Computed values

HfO2 in the tetragonal P42/nmc structure with Cd replacing 3.12% of the cations, charge-balanced by vacancies on 1.56% of the O sites, zero pressure, one Hf31CdO63 SQS by r²SCAN+rVV10 → effective coordination number of Cd 6.1, mean bond length of Cd 2.297 Å, effective coordination number of Hf 6.5, mean bond length of Hf 2.132 Å, effective coordination number of O 3.3, mean bond length of O 2.135 Å